First-principles data

We ran r²SCAN on HgCdF5 [C2/c] and found that its mean Bader charge (Hg) is 1.64 e, its mean Bader charge (Cd) is 1.58 e and its mean Bader charge (F) is -0.64 e.